{"formula": "rutile TiO2 with 2 Zn for Ti and 4 Sb for Ti in 12 formula units", "case": "lowest arrangement found, stress-free, space group Cmmm, the ideal rutile cell's axes a ≤ b", "xc": "PBEsol on r2SCAN+rVV10 geometries", "remark": "not checked against measurements", "average Born effective charge of Zn along the a axis [e]": 2.73, "mean Zn BEC along b [e]": 2.73, "mean Z*_cc(Zn) [e]": 2.55, "average Born effective charge of O along the a axis [e]": -2.46, "mean O BEC along b [e]": -2.46, "mean Z*_cc(O) [e]": -2.77}